{"formula": "FeBeB", "sg": "Cmcm", "xc": "r²SCAN", "incompressibility [GPa]": 187}
{"formula": "WCoP", "sg": "P-62m", "xc": "r²SCAN", "incompressibility [GPa]": 286}
{"formula": "lithium orthotantalate (Li3TaO4)", "sg": "P2/c", "xc": "r²SCAN", "incompressibility [GPa]": 101}
{"formula": "VMnSi4", "sg": "P4/mmm", "xc": "GGA-PBE", "incompressibility [GPa]": 180}
{"formula": "LiAcSi", "sg": "P6_3/mmc", "xc": "r²SCAN", "incompressibility [GPa]": 53}
{"formula": "Ni2Be9B", "sg": "R3m", "xc": "r²SCAN", "incompressibility [GPa]": 163}
{"formula": "ordered Mg0.5Cd0.5Te", "sg": "I-42d", "xc": "r²SCAN", "incompressibility [GPa]": 39}
{"formula": "BaYTa2N5", "sg": "P4/mmm", "xc": "r²SCAN", "incompressibility [GPa]": 196}
{"formula": "Ni5Ge2B", "sg": "I4/mcm", "xc": "GGA-PBE", "incompressibility [GPa]": 170}
{"formula": "Cr2SiO6", "sg": "P4_2/mnm", "xc": "r²SCAN", "incompressibility [GPa]": 274}
{"formula": "NaCrTiO4", "sg": "P2/m", "xc": "r²SCAN", "incompressibility [GPa]": 89}
{"formula": "TaNiB", "sg": "Pnma", "xc": "GGA-PBE", "incompressibility [GPa]": 273}